Task: estimate the DFT-PBEsol result for Ag4NiO2F in C2/m.
Answer: E_f -0.53 eV atom⁻¹